Computed values

Q: What does r²SCAN give for TlPbIrO₄ (Imma, orthorhombic)?
A: The optical reflectivity R at 450 nm is 20 %, the optical reflectivity R at 550 nm is 18 %, the optical reflectivity R at 633 nm is 15 % and the optical reflectivity R at 650 nm is 14 %.

Task: estimate the r²SCAN result for SrLaAu₂ (Fm3̄m, cubic).
Answer: optical reflectivity R at 450 nm 21 %, optical reflectivity R at 550 nm 54 %, optical reflectivity R at 633 nm 68 % and optical reflectivity R at 650 nm 67 %